Calculated properties

r2SCAN+SOC predicts that electrons in Sr6N2Te3 in I4/mmm (remark: The undoped crystal's own electrons and holes change the coefficient by 10 μV/K or more up to 10¹⁸ per cm³ at 900 K, and the second set's often at heavier doping and lower temperature too. Those values hang on the gap, and on giving electrons and holes the same relaxation time. r2SCAN usually makes a gap too narrow. HSE06 gives these bands a gap of 1.59 eV) has a Seebeck coefficient at 600 K (doping 1e+18 per cm³) of -597 μV/K, a Seebeck coefficient at 600 K (doping 1e+19 per cm³) of -400 μV/K, a Seebeck coefficient at 600 K (doping 1e+20 per cm³) of -208 μV/K and a Seebeck coefficient at 600 K (doping 1e+21 per cm³) of -50 μV/K. HSE06+SOC gives negative charge carriers (e⁻) in IrSe2 in Pnma a Seebeck coefficient at 600 K (doping 1e+18 per cm³) of 38 μV/K, a Seebeck coefficient at 600 K (doping 1e+19 per cm³) of 38 μV/K, a Seebeck coefficient at 600 K (doping 1e+20 per cm³) of 34 μV/K and a Seebeck coefficient at 600 K (doping 1e+21 per cm³) of -21 μV/K.